First-principles data

Compound; Case; Theory; Remark; Result
gallium zinc oxide (amorphous, 2 Ga per 1 Zn); "Ga atom (bonded to 4 O; 3.85 Å from the defect) at an O vacancy holding one H (charge -1; as H on metal; the missing O was bonded to 2 Ga and 1 Zn; nearest metals Ga at 1.8 Å, Ga at 1.9 Å, Ga at 3.1 Å, Ga at 3.1 Å and Zn at 3.3 Å)"; DFT (r2SCAN); "not checked against measurements; a learned potential made the glass; metals trap two of the electrons; without the cell's charged background, about 0.2 eV higher per unit of positive charge; with the core hole its sign may differ"; "initial-state Ga 1s core-level binding energy shift relative to the Ga average in the defect-free film 0.34 eV; initial-state contribution to the Ga 1s binding energy shift, referenced to the same atom with no defect present 0.15 eV"
an extra Ag atom in hydrogenated amorphous silicon carbonitride (SiCN:H) with 21% H; charge +1, mean over cells; PBEsol on r2SCAN geometries; "not checked against measurements; the glass is a bond-switching model; the guest binds to a flaw of the glass in some cells"; energy barrier to migrate 10 Å from the most stable site 1.54 eV
a free-standing (011) film of 8 cation layers cut from monoclinic (P21/c) Hf0.5Zr0.5O2; Hf and Zr in alternate planes, with 3 HCl taken up on each face per 38 Å² cell; r2SCAN+rVV10; not checked against measurements; "surface stress component parallel to the 5.11 Å lattice vector (positive = tensile) -2.41 N/m; surface stress in the in-plane direction orthogonal to the 5.11 Å edge of the surface cell (positive values tensile) -0.36 N/m; absolute in-plane shear surface stress parallel to the 5.11 Å cell edge 0.82 N/m"
substitutional Co on the Sc site at the Al₃Sc(111)/Ti(0001) coincidence interface; replacing scandium 3.6 Å away from the interface, one solute atom every 0.87 nm², titanium strained -1.6% and -1.6% to fit a 1:4 ratio of surface cells at 0° rotation; DFT (r2SCAN); "not checked against measurements; an idealized interface, with no sites tried inside the Ti"; impurity segregation energy with respect to a substitutional lattice site in bulk Al₃Sc (negative if bound) 0.01 eV